First-principles data

[strained cells' levels (r2SCAN, without spin-orbit coupling)] Mg2Ge2As3P (space group C2): hole deformation potential = 1.7 eV
[strained cells' levels (r2SCAN, without spin-orbit coupling)] GeSeS (space group P21/c): hole deformation potential = 1.7 eV
[strained cells' levels (r2SCAN, without spin-orbit coupling)] Sr3TaSb3O (space group Pnma): hole deformation potential = 1.7 eV
[strained cells' levels (r2SCAN, without spin-orbit coupling)] Y2TeSe2 (space group Immm): hole deformation potential = 2.1 eV
[strained cells' levels (r2SCAN, without spin-orbit coupling)] Cd2Zn2TeSe3 (space group C2): hole deformation potential = 2.0 eV
[strained cells' levels (r2SCAN, without spin-orbit coupling)] Zn2PbSiAs4 (space group I-4), temperature: 900, bands: hse06, carriers: holes, doping: 19: hole deformation potential = 1.9 eV
[strained cells' levels (r2SCAN, without spin-orbit coupling)] BiRhSe (space group P213), temperature: 600, bands: hse06, carriers: holes, doping: 19: hole deformation potential = 1.8 eV
[strained cells' levels (r2SCAN, without spin-orbit coupling)] RbK2Ag3As2 (space group R-3m), temperature: 600, bands: hse06, carriers: holes, doping: 19: hole deformation potential = 1.5 eV